Calculated properties

Formula; Case; Method; Remark; Result
non-polar orthorhombic (Pbcn) HfO2 with uncompensated vacancies on 3.12% of the O sites; clamped to the polar phase's (111) plane at +2% biaxial strain, in its own lowest orientation, Hf32O62 cell; r2SCAN+rVV10; -; "effective coordination number of Hf 5.7; mean bond length of Hf 2.087 Å; effective coordination number of O 2.9; mean bond length of O 2.088 Å"
β-Si₃N₄; point defect Pd_{Si}, charge 0, spin 1, about C1 symmetry, nucleus: N with 2 Si at 1.72 to 1.73 Å and 1 Pd at 1.98 Å, 1.98 Å from the atom with the most spin; HSE06; the ground state is unsure; "isotropic ¹⁴N hyperfine coupling a 7.19 MHz; axial ¹⁴N hyperfine coupling b (A∥ = a + 2b) 3.32 MHz; net spin on the atom (in its Voronoi cell) 0.134 electrons; net s spin on the atom (in its PAW sphere) 0.006 electrons; net p spin on the atom (in its PAW sphere) 0.090 electrons"
one Pt atom on free-standing monolayer 1H-MoS2 with a 21.8° tilt boundary of pentagons and heptagons, with S-S bonds; -; r2SCAN+rVV10; "not checked against measurements; a trap on the path costs more to leave; leaving the opening costs more"; barrier to pass through the sheet from where it lands 1.08 eV
(100) surface of β-ZrF₄; ligand transfer F* + SiBr4 → Br* + SiFBr3, which hands Br to a top Zr atom (originally bonded to 6 F), in-plane supercell area: 1.54 nm2; rev-vdW-DF2//r2SCAN+rVV10; not checked against measurements; "adsorption energy before reaction (negative if bound) -0.35 eV; reaction energy (from the separated reactants to the adsorbed products, before desorption) -0.38 eV; reaction energy (from the separated reactants to the separated products, in the surface's lowest form found) -0.20 eV"
La,Sc-codoped polar orthorhombic (Pca2_1) ZrO₂ with La on 6.25% and Sc on 6.25% of the cation sites and compensating vacancies on 3.12% of the O sites; zero stress, one Zr₂₈La₂Sc₂O₆₂ SQS supercell, coherent switching, oxygen moving across the cation planes, Pbcm pathway; HSE06 on r2SCAN+rVV10 geometries; a more distorted form of the stress-free polar phase is lower; calculated band gap (at the transition state) 4.80 eV
SiGe oxide etching by OH⁻(aq) (cluster Ge(OH)F₂-OSiH₃, Ge-O bond broken); associative pathway, 3 additional explicit waters, etchant concentration 1 mol/L; LC-ωPBE-D3(BJ)/SMD//B3LYP-D4; this method missed its lab check; "Gibbs energy of the third intermediate relative to the separated reactants (adduct, 25 °C) -64.2 kJ/mol; Gibbs energy of the fourth transition state relative to the separated reactants (2 H transfers, 25 °C) -32.8 kJ/mol; Gibbs energy of the fourth intermediate relative to the separated reactants (adduct, 25 °C) -50.5 kJ/mol; Gibbs energy of the fifth transition state relative to the separated reactants (Ge-O breaks, 25 °C) -48.2 kJ/mol; Gibbs energy of the product complex relative to the separated reactants (25 °C) -83.2 kJ/mol"
3C-GaP; point defect Cu_{Ga}, total magnetic moment 2 μB for q = 0 and 1 μB for q = -1; HISS; such values missed their lab check; "relaxation energy (charge 0, from the geometry of charge -1) 0.13 eV; Huang Rhys factor (charge 0, from the geometry of charge -1) 6.6; effective phonon energy (charge 0, along the 0/-1 configuration coordinate) 18 meV; relaxation energy (charge -1, from the geometry of charge 0) 0.15 eV; Huang Rhys factor (charge -1, from the geometry of charge 0) 6.9; effective phonon energy (charge -1, along the 0/-1 configuration coordinate) 19 meV"
amorphous In-Zn oxide (In:Zn = 1:3); "O atom (bonded to 2 In and 2 Zn; 2.06 Å from the defect) at interstitial H (charge -1; as a hydroxyl; nearest metals Zn at 2.5 Å, Zn at 2.6 Å, Zn at 2.7 Å, Zn at 2.7 Å and In at 2.9 Å)"; r2SCAN; "such values missed their lab check; a learned potential made the glass; it may ionize in a larger cell; metals trap two of the electrons, and in HSE06 such forms are almost never as stable as charge +1; includes a lasting rearrangement of the glass"; "quadrupole coupling C_Q of ¹⁷O -2.20 MHz; field-gradient asymmetry η 0.66"